First-principles data

| crystal | space group | theory | remark | mean atomic volume [Å^3/atom] |
|---|---|---|---|---|
| BaCdAg2Zn | F222 | DFT-PBEsol | doubtful: it relaxed to a cell whose proportions differ from the given one's by over 8% | 24 |